Simulation summary

In<sub>3</sub>Pt<sub>2</sub>Y<sub>2</sub> in C2/m, (001) surface, film thickness 6.8 Å
functional: HISS
DOS near E<sub>F</sub> (about ±0.2 eV): 0.484 states/eV per atom

GaIr<sub>3</sub>Y<sub>2</sub> in P6<sub>3</sub>/mmc, (10-10) surface, film thickness 14.2 Å
functional: r2SCAN+SOC
DOS near E<sub>F</sub> (about ±0.2 eV): 0.722 states/eV per atom

Ca<sub>2</sub>SrZn<sub>2</sub>, (100)-cut slab, around 9 Å in thickness, indices relative to the ordered structure's axes, outermost Ca exchanged for Mg
functional: HSE06
remark: doubtful
DOS near E<sub>F</sub> (about ±0.2 eV): 0.598 states/eV per atom

Ag<sub>2</sub>Br<sub>6</sub>Rh in P-31m, freestanding sheet, 1 ML
functional: rVV10
DOS near E<sub>F</sub> (about ±0.2 eV): 1.275 states/eV per atom

IrSnY in Pnma, (001) surface, film thickness 8.0 Å
functional: PBEsol
remark: doubtful
DOS near E<sub>F</sub> (about ±0.2 eV): 0.618 states/eV per atom

Al<sub>2</sub>GaHf<sub>3</sub>NiPd<sub>2</sub>, (010)-cut slab, thickness ≈ 12 Å, indexed as {10-10} in the underlying hexagonal cell, Cu substituted for the outermost Pd
functional: PBEsol
DOS near E<sub>F</sub> (about ±0.2 eV): 0.645 states/eV per atom

InScSr, (100)-cut slab, around 7 Å in thickness, indices relative to the ordered structure's axes, outermost In exchanged for Sn
functional: TM
DOS near E<sub>F</sub> (about ±0.2 eV): 1.119 states/eV per atom

LaNiGe3 in I4mm
functional: PBEsol
DOS near E<sub>F</sub> (about ±0.2 eV): 0.245 states/eV per atom

Au<sub>6</sub>HfPd<sub>2</sub>, (100)-cut slab, around 12 Å in thickness, indices relative to the ordered structure's axes, outermost Au exchanged for Hg
functional: WC
DOS near E<sub>F</sub> (about ±0.2 eV): 0.387 states/eV per atom

RuScTa<sub>2</sub> in Immm
functional: HSE06
DOS near E<sub>F</sub> (about ±0.2 eV): 0.577 states/eV per atom
average Fermi velocity: 4.587 10⁵ m/s

Cr2AlC in R-3m, (11-20) surface, 8.4 Å film
functional: LDA
DOS near E<sub>F</sub> (about ±0.2 eV): 0.794 states/eV per atom
near-E<sub>F</sub> spin polarization: 18.32 %
maximum spin magnetic moment on a single atom: 2.772 μB

Ni2ZrGe2 in P4/nmm, (100) surface, 3.8 Å film
functional: r2SCAN+rVV10
DOS near E<sub>F</sub> (about ±0.2 eV): 0.849 states/eV per atom

GeSeTe in P2<sub>1</sub>/m, freestanding sheet, 2 monolayers
functional: r2SCAN+rVV10
DOS near E<sub>F</sub> (about ±0.2 eV): 0.043 states/eV per atom

Mo<sub>2</sub>V in I4/mmm, (001) surface, film thickness 13.8 Å
functional: PBEsol
DOS near E<sub>F</sub> (about ±0.2 eV): 1.103 states/eV per atom

PdSiZr in P-62m, (10-10) surface, film thickness 17.1 Å
functional: PBEsol
DOS near E<sub>F</sub> (about ±0.2 eV): 0.566 states/eV per atom

InO<sub>4</sub>W in Cmmm, (010) surface, film thickness 7.0 Å
functional: r2SCAN+rVV10
DOS near E<sub>F</sub> (about ±0.2 eV): 0.629 states/eV per atom